{"compound": "Pb3As2 (lead arsenide)", "space_group": "#166", "method": "vdW-DF3-opt2", "ΔH_f [eV atom⁻¹]": -0.03}
{"compound": "TiTc2Se (titanium technetium selenide)", "space_group": "#129", "method": "r²SCAN", "ΔH_f [eV atom⁻¹]": -0.51}
{"compound": "CsMgF3 (cesium magnesium fluoride)", "space_group": "#221", "method": "HSE06", "ΔH_f [eV atom⁻¹]": -3.28}
{"compound": "zinc blende SZn", "space_group": "#216", "method": "r2SCAN+rVV10", "ΔH_f [eV atom⁻¹]": -0.97, "measured": "formation enthalpy -205.98 kJ/mol (sphalerite, 298.15 K)"}
{"compound": "matsubaraite (O22Si4Sr4Ti5)", "space_group": "#12", "method": "r²SCAN", "ΔH_f [eV atom⁻¹]": -3.31}
{"compound": "CsHf3Bi5", "space_group": "P6/mmm", "method": "r²SCAN", "ΔH_f [eV atom⁻¹]": -0.33}
{"compound": "Ca2In2N (calcium indium nitride)", "space_group": "#166", "method": "r2SCAN+rVV10", "ΔH_f [eV atom⁻¹]": -0.70}
{"compound": "N7Si2Ti4", "space_group": "#164", "method": "r²SCAN", "ΔH_f [eV atom⁻¹]": -1.61}
{"compound": "S2Sc2Se", "space_group": "#166", "method": "HSE06+D3", "ΔH_f [eV atom⁻¹]": -2.06}
{"compound": "Sc3RuC4 (scandium ruthenium carbide)", "space_group": "#71", "system": "NM calculation", "method": "r²SCAN", "ΔH_f [eV atom⁻¹]": -0.58}
{"compound": "TiWRe2 intermetallic", "space_group": "#166", "method": "r²SCAN", "ΔH_f [eV atom⁻¹]": -0.37}
{"compound": "CaTa2O6", "space_group": "P-31m", "method": "r²SCAN", "ΔH_f [eV atom⁻¹]": -3.24}
{"compound": "LaGa2N3 (lanthanum gallium nitride)", "space_group": "#36", "method": "r²SCAN", "ΔH_f [eV atom⁻¹]": -0.91}
{"compound": "Ga9Sb13 (gallium antimonide)", "space_group": "#38", "method": "r2SCAN+rVV10", "ΔH_f [eV atom⁻¹]": -0.13}
{"compound": "SrO (strontium oxide)", "space_group": "#194", "method": "r2SCAN+rVV10", "ΔH_f [eV atom⁻¹]": -2.99, "measured": "SrO (Fm-3m): formation enthalpy -592 kJ/mol (298 K)"}
{"compound": "CrBO3", "space_group": "R-3c", "method": "r2SCAN+U", "ΔH_f [eV atom⁻¹]": -2.55}
{"compound": "HgZnTe2 (mercury zinc telluride)", "space_group": "#122", "method": "r2SCAN+rVV10", "ΔH_f [eV atom⁻¹]": -0.34}
{"compound": "BiCuO2 (bismuth copper oxide)", "space_group": "#166", "method": "r2SCAN+U", "ΔH_f [eV atom⁻¹]": -0.96}
{"compound": "CrCoB8", "space_group": "P2/m", "method": "r²SCAN", "ΔH_f [eV atom⁻¹]": -0.16}
{"compound": "Y3Cu8MgO16 (yttrium copper magnesium oxide)", "space_group": "#1", "method": "r2SCAN+U", "ΔH_f [eV atom⁻¹]": -1.75}
{"compound": "ScTi2B4C", "space_group": "P63/mmc", "method": "r²SCAN", "ΔH_f [eV atom⁻¹]": -1.00}
{"compound": "BaCaNb2O6", "space_group": "R32", "method": "r²SCAN", "ΔH_f [eV atom⁻¹]": -3.04}
{"compound": "Mg30CoTiO32 (magnesium cobalt titanium oxide)", "space_group": "#123", "method": "r2SCAN+U", "ΔH_f [eV atom⁻¹]": -2.98}
{"compound": "BaSrHgSn", "space_group": "Amm2", "method": "r²SCAN", "ΔH_f [eV atom⁻¹]": -0.65}